r²SCAN with semicore states predicts that a Zn atom (bonded to 4 O at 1.92 to 2.02 Å) in amorphous InGaZnO4 (defect-free, quenched sample 8) (remark: such values missed their lab check; a learned potential made the glass) has a quadrupole coupling C_Q of ⁶⁷Zn of 19.0 MHz. r²SCAN+rVV10 predicts that wurtzite GaN with Ca on 16.7% of the cation sites and Si on 16.7% of the cation sites ((0001) film at +2% biaxial strain, one quasi-random Ga32Ca8Si8N48 cell) has a mean Born effective charge of N (perpendicular to c) of -2.70 e and a mean Born effective charge of N (along c) of -2.76 e. transition-state theory on RPBE with r²SCAN+rVV10's prefactor gives a single Au adatom at a close-packed step on vicinal Cu(100) (remark: the same calculation in r2SCAN+rVV10 missed its lab check on barriers) a rate per path of descending the step by a hop (25 °C) of 740 s⁻¹, a rate per path of descending the step by a hop (100 °C) of 59000 s⁻¹, a rate per path of descending the step by a hop (250 °C) of 8.5e+06 s⁻¹ and a rate per path of descending the step by a hop (400 °C) of 1.3e+08 s⁻¹. RPBE ΔSCF on r²SCAN+rVV10 geometries predicts that a Cl atom (bonded to 3 Mo of the surface; one of 2 alike) of the adsorbed product of the step TiCl3* → TiCl2* + Cl* (earlier: TiCl4 dissociates at its bond to Cl) on pristine molybdenum (110) substrate (coverage 0.89 per nm²) (remark: its lab check passed, but had no case like this; the product may have lower forms) has a core-level Cl 2p3/2 binding energy (from the Fermi level, calibrated to one measured line) of 199.39 eV.